WC gives orthorhombic ordered W0.5Mo0.5 (Cmme, #67) (-2% isotropic strain within the (010) plane) a computed band gap of 0.00 eV.